Within DFT-PBEsol, NiBi2 intermetallic in C2/m (under an applied pressure of 1.5 GPa) is found to have a mean density of states in a window of roughly ±0.2 eV centred on EF of 0.441 states/eV per atom.

Within DFT-HSE06, Ni3S in Cmcm (+4.5% biaxial strain in the (001) plane) is found to have a mean density of states in a window of roughly ±0.2 eV centred on EF of 0.334 states/eV per atom, an energy relative to the unstrained structure of 26.54 meV per atom and a mean in-plane stress σ∥ (positive = tensile) of 8.083 GPa.

Within DFT-r2SCAN, MgNiTh2N4 (magnesium nickel thorium nitride) in Pmm2 (sheared by +1.5% between the [001] and [100] axes) is found to have a mean density of states in a window of roughly ±0.2 eV centred on EF of 0.197 states/eV per atom, an energy relative to the unstrained structure of 0.234 meV per atom and a shear stress σs of 0.339 GPa.

Within r²SCAN+D3(BJ), ZnCuSi (zinc copper silicide) in F-43m (same cell size and shape as AuCuSi) is found to have a mean density of states in a window of roughly ±0.2 eV centred on EF of 0.306 states/eV per atom and a Fermi-surface average of vF of 10.58 10⁵ m/s.

MgTi5 intermetallic in P-6m2 was studied in rVV10, where its mean density of states in a window of roughly ±0.2 eV centred on EF equals 1.047 states/eV per atom.

NbIn2 in P4/mmm was studied in r²SCAN+D3(BJ), where its mean density of states in a window of roughly ±0.2 eV centred on EF equals 0.326 states/eV per atom, its Fermi-surface average of vF equals 6.416 10⁵ m/s, its direction-averaged Drude plasma frequency equals 4.276 eV, its in-plane Drude plasma frequency equals 5.063 eV, its Drude ħω_p (c-axis component) equals 1.893 eV and its product of resistivity and electron mean free path, averaged over directions equals 19.34 10⁻¹⁶ Ω m².

TaVTi4Ga2 intermetallic in I4/mmm (ε_biax = +2% in the (001) plane, all other strains zero) was studied in DFT-PBEsol, where its mean density of states in a window of roughly ±0.2 eV centred on EF equals 1.266 states/eV per atom, its spin polarisation in the vicinity of the Fermi level equals -12.62 %, its maximum local spin moment equals 1.020 Bohr magnetons, its energy relative to the unstrained structure equals 10.65 meV per atom and its mean in-plane stress σ∥ (positive = tensile) equals 5.327 GPa.

Mo4N3 (molybdenum nitride) in I4/mmm (same cell size and shape as Nb4N3) was studied in r²SCAN+SOC, where its mean density of states in a window of roughly ±0.2 eV centred on EF equals 1.000 states/eV per atom.

Within DFT (LDA), Sc2HfIr2 intermetallic in P-3m1 is found to have a mean density of states in a window of roughly ±0.2 eV centred on EF of 0.601 states/eV per atom.

molybdenum monophosphide in P-6m2 was studied in DFT-r2SCAN, where its mean density of states in a window of roughly ±0.2 eV centred on EF equals 0.376 states/eV per atom, its Fermi-surface average of vF equals 6.357 10⁵ m/s, its direction-averaged Drude plasma frequency equals 5.497 eV, its in-plane Drude plasma frequency equals 5.195 eV, its Drude ħω_p (c-axis component) equals 6.055 eV and its product of resistivity and electron mean free path, averaged over directions equals 11.44 10⁻¹⁶ Ω m².

Y2Rh2In intermetallic in Immm was studied in DFT-PBEsol, where its mean density of states in a window of roughly ±0.2 eV centred on EF equals 0.613 states/eV per atom, its Voigt–Reuss–Hill shear modulus equals 35.28 GPa, its modulus of elasticity (Hill average) equals 95.80 GPa, its isotropic Poisson ratio (VRH) equals 0.358, its longitudinal wave velocity of the polycrystalline aggregate equals 4.460 km/s and its shear sound speed (polycrystalline) equals 2.100 km/s.

Nb3TiMo4 in P4/mmm was studied in HSEsol, where its mean density of states in a window of roughly ±0.2 eV centred on EF equals 0.720 states/eV per atom.

Within WC, Cd4ZnGa intermetallic in P4/mmm is found to have a mean density of states in a window of roughly ±0.2 eV centred on EF of 0.326 states/eV per atom.

Sc3ZrN4 (scandium zirconium nitride) in Cmmm (same cell size and shape as Sc3TiN4) was studied in DFT-r2SCAN, where its mean density of states in a window of roughly ±0.2 eV centred on EF equals 0.134 states/eV per atom.

Within DFT-r2SCAN, SrFeCoSi2 (strontium iron cobalt silicide) in I-4m2 (ε_biax = +2.25% in the (001) plane, all other strains zero) is found to have a mean density of states in a window of roughly ±0.2 eV centred on EF of 0.519 states/eV per atom, an energy relative to the unstrained structure of 14.40 meV per atom and a mean in-plane stress σ∥ (positive = tensile) of 5.914 GPa.

Sn7Sb (tin antimonide) in I-42m was studied in DFT-PBEsol, where its mean density of states in a window of roughly ±0.2 eV centred on EF equals 0.514 states/eV per atom.

Within rev-vdW-DF2, Y4AsP2Se in P2/m is found to have a mean density of states in a window of roughly ±0.2 eV centred on EF of 0.215 states/eV per atom.

Lu3SnC (lutetium tin carbide) in Pm-3m (same cell size and shape as Sc3SnC) was studied in optB88-vdW, where its mean density of states in a window of roughly ±0.2 eV centred on EF equals 0.344 states/eV per atom.

Within DFT-r2SCAN, SrCaNi2Zn in Imm2 is found to have a mean density of states in a window of roughly ±0.2 eV centred on EF of 0.525 states/eV per atom.

WCuSe2 (tungsten copper selenide) in P63mc was studied in HISS, where its mean density of states in a window of roughly ±0.2 eV centred on EF equals 0.278 states/eV per atom.

ScIr2In intermetallic in P4/mmm was studied in TPSS, where its mean density of states in a window of roughly ±0.2 eV centred on EF equals 0.196 states/eV per atom and its Fermi-surface average of vF equals 5.512 10⁵ m/s.

Within HSE12s, A15 Ta3Au in Pm-3n is found to have a mean density of states in a window of roughly ±0.2 eV centred on EF of 1.132 states/eV per atom.

Within DFT-r2SCAN, Pb2Zn3S3Te2 in R3m is found to have a mean density of states in a window of roughly ±0.2 eV centred on EF of 0.112 states/eV per atom.

Within DFT-HSE06, Y2PdAg intermetallic in Fm-3m is found to have a mean density of states in a window of roughly ±0.2 eV centred on EF of 0.547 states/eV per atom and a Fermi-surface average of vF of 7.266 10⁵ m/s.

Within DFT-PBEsol, HfPd2 intermetallic in Fddd is found to have a mean density of states in a window of roughly ±0.2 eV centred on EF of 0.293 states/eV per atom, a direction-averaged Drude plasma frequency of 2.983 eV and a product of resistivity and electron mean free path, averaged over directions of 31.62 10⁻¹⁶ Ω m².

Within HSE12, YZr2N3 in I4/mmm is found to have a mean density of states in a window of roughly ±0.2 eV centred on EF of 0.188 states/eV per atom.

Nb3Au2 intermetallic in I4/mmm (uniaxial strain ∥ [100]: -1.5%) was studied in DFT-PBEsol, where its mean density of states in a window of roughly ±0.2 eV centred on EF equals 0.676 states/eV per atom, its energy relative to the unstrained structure equals 1.833 meV per atom and its σ (uniaxial, tension positive) equals -2.028 GPa.

Ga2AlAsSb2 in P3m1 was studied in DFT (LDA), where its mean density of states in a window of roughly ±0.2 eV centred on EF equals 0.034 states/eV per atom.

Sr2Ir2AlSi in P4mm (-4.5% biaxial strain in the (001) plane, other dimensions held) was studied in DFT-HSE06, where its mean density of states in a window of roughly ±0.2 eV centred on EF equals 0.506 states/eV per atom.

CaAuZn3 intermetallic in I4mm was studied in DFT (LDA), where its mean density of states in a window of roughly ±0.2 eV centred on EF equals 0.461 states/eV per atom.

Within DFT-HSE06, HfRh2Ga intermetallic in I4/mmm is found to have a mean density of states in a window of roughly ±0.2 eV centred on EF of 0.201 states/eV per atom, a Fermi-surface average of vF of 8.877 10⁵ m/s, a Voigt–Reuss–Hill shear modulus of 87.68 GPa, a modulus of elasticity (Hill average) of 230.5 GPa, a single-crystal elastic constant C11 of 282.0 GPa and a single-crystal elastic constant C12 of 168.1 GPa.

LaAuSn intermetallic in P63mc (ε_biax = +2% in the (0001) plane, all other strains zero) was studied in vdW-DF (remark: doubtful: the average over energy may be far from the value at the Fermi level itself, and can even change the other way), where its mean density of states in a window of roughly ±0.2 eV centred on EF equals 0.266 states/eV per atom.